Calculated properties

| crystal | space group | case | theory | ionization energy [eV] |
|---|---|---|---|---|
| Na3SbCo2O6 | C2/m | (010) surface, 13.6 Å film | r2SCAN | 3.63 |
| InGaS2 | P21/m | (010) surface, 7.3 Å film | r2SCAN | 5.39 |
| AgCl | - | (001) film, about 8 Å thick, with Na for the outermost Ag | LDA | 4.51 |
| Cd2Hg2ZnS5 | Cm | (010) surface, 4.1 Å film | HSE06 | 6.39 |
| Ga2GeSe(110) | I-42d, tetragonal | 6.1 Å slab | HSE06 | 5.11 |
| MgBa2B2S6(100) | C2/m, monoclinic | 9.9 Å slab | PBEsol | 4.23 |
| ZnNa2PH(100) | P2_1/m, monoclinic | 12.0 Å slab | r²SCAN+rVV10 | 2.25 |
| SnGeSi4(100) | I-4m2, tetragonal | 4.0 Å slab, dangling bonds saturated with H | PBEsol | 4.73 |